Computed values

tetragonal MgHgSn2P4 [I-4, #82]
functional: DFT-HSE06
theoretical band-gap energy: 1.36 eV